First-principles data

1. thermal ALD of Ru on Ru(0001) from Ru(CO)5, then O2, then NH3, doses: 10 Pa for 2 s then 100 Pa for 10 s then 100 Pa for 10 s, with 5 s purges: a mean-field microkinetic model on rev-vdW-DF2 (worse than guessing on published processes) (remark: this model missed its lab check; the model has no sink for the precursor's carbon, so any that stays limits growth; unlimited, CVD-like growth from an endless supply of gas) net GPC (Ru, 100 °C) 5.3 atoms/nm²